Computed values

tetragonal SmCu₂Ge₂ (I4/mmm, no. 139) | r²SCAN (remark: 4f moments left out) | net spin moment: 0.0 μ_B/atom
Zr3ZnN (Cmcm) | GGA-PBEsol | net spin moment: 0.0 μ_B/atom